Computed values

formula	space group	method	line resistivity at 8 nm linewidth and 300 K (square cross-section, r2SCAN) [μΩ·cm]
cubic In3 Sc4 Zn1	Im-3m, No. 229	r2SCAN meta-GGA	49.2
orthorhombic Sn2 Ti1	Fddd, No. 70	r2SCAN meta-GGA	71.0
rhombohedral C2 Hf3 N2 Nb1	R-3m, No. 166	r2SCAN meta-GGA	30.5
monoclinic Hf2 N3 Sc1	C2/m, No. 12	r2SCAN meta-GGA	27.3